| Formula | System | Functional | Remark | E_seg relative to the most stable bulk Ru site (negative = bound) [eV] |
|---|---|---|---|---|
| Co interface diffusion at the Ru(0001) ∥ TiN(111) CSL interface (Ti termination) | 16:13 coincidence cell, rotation angle 13.9°, TiN strained by 0.3% and 0.3% | RPBE | the same calculation in r2SCAN missed its lab check; an idealized interface | -0.38 |